DFT results

Ga5Sc4Si3 (space group Cm) by MS-PBEl (remark: doubtful: it includes the strain energy of another functional's geometry) -> ΔE_mix vs. Cmcm ScSi2 and Cmcm ScGa2 41.42 meV per atom